{"compound": "removal of one neutral hydrogen atom from a free, rearranged BH(AsH₃)⁺ ion to leave B(AsH₃)⁺", "method": "ωB97M-V//ωB97X-D3(BJ)", "remark": "not checked against measurements", "energy change on dissociation at 0 K [eV]": 4.07}
{"compound": "solid In(C7H14NOS)3 (C7H14NOS has SMILES CC(C)N(C(=O)[S-])C(C)C)", "system": "molecular solid, space group: P1̄, formula units per primitive cell: 2", "method": "rev-vdW-DF2", "mass per unit volume [g/cm³]": 1.423, "Γ-point frequency of the lowest optical branch [cm-1]": 25}
{"compound": "TiSi2", "space_group": "Fddd", "system": "Mg on Si's site, with a the shortest axis and c the longest", "method": "RPBE", "remark": "not checked against measurements", "relative formation energy of Mg (most stable site = 0) under extreme Ti-rich conditions, at which a native defect forms at no energy cost [eV]": 0.00, "relative formation energy of Mg (most stable site = 0) under extreme Si-rich conditions, at which a native defect forms at no energy cost [eV]": 2.95, "formation energy relative to the most stable Mg site, at the midpoint of the chemical potential range [eV]": 0.43}
{"compound": "amorphous SiO2 of ordinary density, built by bond switching", "system": "one H2O molecule, at one cell's bottleneck, in a ring of 8 Si and 8 O atoms, centred 1.98 Å from the nearest atom of the undisturbed glass, closest contact H to O 1.60 Å, at the transition state", "method": "r²SCAN+rVV10", "remark": "the glass is a bond-switching model", "net Bader charge on the molecule [e]": -0.03, "r_max (longest bond in the molecule) [Å]": 0.969, "largest shift in position of a host atom [Å]": 0.57, "distortion energy of the glass matrix [eV]": 0.73}
{"compound": "NiSi", "space_group": "Pnma", "system": "free-standing 1.17 nm thick (010) film, 7 atomic layers, with 3.5 N atoms/nm² adsorbed in an ordered layer on the top face", "method": "PBEsol on rescaled r²SCAN geometries", "DOS(E_F) normalised by the number of atoms in the conductor [states/(eV atom)]": 0.273}
{"compound": "substrate-free Hf₀.₅Zr₀.₅O₂ film with a thickness of 8 cation layers, cut parallel to the (100) plane of the polar Pca21 crystal", "system": "[001] polar axis, Hf and Zr on alternating atomic planes, H₂O adsorbed on both surfaces at 2 per 26 Å² each", "method": "one-shot HSE06 on r²SCAN+rVV10 orbitals and geometries", "remark": "the same calculation in r2SCAN+rVV10 missed its lab check", "surface energy σ (mean of both faces, relative to the crystal and free H2O at 0 K) [J/m2]": 0.0, "ΔE_ads per H₂O vs. the bare slab (exothermic if negative) [eV]": -1.154}
{"compound": "an extra Ru atom in amorphous GeSe2", "system": "charge 0, mean over cells' lowest sites", "method": "DFT-r2SCAN", "remark": "a learned potential made the glass; the guest binds to a flaw of the glass in some cells", "QTAIM charge of Ru [e]": 0.24, "total magnetic moment [μ_B]": 0}
{"compound": "Hf₀.₅Zr₀.₅O₂ in the polar orthorhombic Pca2_1 phase", "system": "(101)-oriented film, ε = +1% (biaxial), one Hf₁₆Zr₁₆O₆₄ special quasirandom structure, monodomain, x1 along the long cell axis, x3 along P referenced to fluorite", "method": "DFT (LDA)", "remark": "not checked against measurements", "33 component of the piezoelectric stress tensor e [C m⁻²]": -1.53, "31 component of the piezoelectric stress tensor e [C m⁻²]": -1.39, "32 component of the piezoelectric stress tensor e [C m⁻²]": -1.44, "15 component of the piezoelectric stress tensor e [C m⁻²]": -0.18, "24 component of the piezoelectric stress tensor e [C m⁻²]": 0.78}